At the DFT-HSE06 level, a neutral O monovacancy (V_O) (6-fold site) in Cd₆SnO₈ in Fm3̄m (30-atom cell, from the pure elements) (remark: doubtful: it includes the strain energy of another functional's geometry) shows a defect formation energy of 3.2 eV.
At the DFT-PBEsol level, a neutral Zr monovacancy (V_Zr) (site 3 of 3) in Zr₃MoSi₂ in Pmc2₁ (24-atom cell, from the pure elements) shows a defect formation energy of 3.5 eV.
According to r2SCAN+D3(BJ), a sheet of 12H-CdI2 in P-3m1 (3 layers) has an ionization energy of 6.6 eV.
At the DFT-PBEsol level, a (0001) film of Nb4W3 (about 13 Å thick ({111} on the underlying cubic axes)) shows a work function of 4.2 eV.
At the PET-MAD-S 1.6 (machine-learned potential) level, Sb substituting for Po in Pb2Bi2S3Po2 in P-3m1 (1 in 8) (remark: doubtful: it includes the strain energy of another functional's geometry) shows a substitution energy of 0.6 eV.
According to r2SCAN+D4, a neutral Au-on-K antisite (Au_K) in Cs₃KAu₂P₂ in Pm (32-atom cell, from the pure elements) has a defect formation energy of 1.2 eV.
According to DFT-HSE06, the (110) surface plane of IrPtSi in F4̄3m (6.0 Å film) (remark: doubtful: it includes the strain energy of another functional's geometry) has a surface energy of 2.3 J/m2.
At the r2SCAN+rVV10 level, Cd replacing Sn (Cd_Sn) (site 1 of 3) in Fe₅Sn₇ in I4mm (1 in 21) shows a density of states within about 0.4 eV of the Fermi level of 0.505 states/eV per atom, a spin polarisation near the Fermi level of -17.40 %, a net spin moment of the cell of 35.94 μB and a largest spin moment on one atom of 2.705 μB.
At the optB88-vdW level, Ga₃PAsSb in Cm shows a calculated gap between filled and empty levels of 0.031 eV.
According to TM, the (11-20) surface of TaNi2P2 in P-3m1 (14.6 Å film) has a work function of 4.8 eV.
According to DFT-r2SCAN, Co replacing Cu (Co_Cu) (12-fold site) in Cu₇Al₆ in R3̄m (1 in 28) has a density of states within about 0.4 eV of the Fermi level of 0.300 states/eV per atom.
At the SG4 level, the (100) surface plane of CaPtCuGa₂ in P4/nmm (6.4 Å film) (remark: doubtful: it includes the strain energy of another functional's geometry) shows a surface energy of 1.2 J/m2.
According to PBEsol+DMFT, BaMnP2Se8 in P-3 has a calculated band gap of 0.5 eV.
At the DFT-HSE06 level, a neutral interstitial O atom (Oᵢ) in Sn₅STe₄ in C2/m (30-atom cell) shows a calculated widest gap near the Fermi level of 0.319 eV and a calculated gap between filled and empty levels of 0.000 eV.
At the DFT-r2SCAN level, the (101̄1) surface plane of Ce₂N₂Se in P3̄m1 (9.1 Å film) shows an electron affinity of 1.7 eV.
At the DFT-r2SCAN level, Nb12Bi3Sb in Fm-3 shows an energy of formation of -0.1 eV/atom.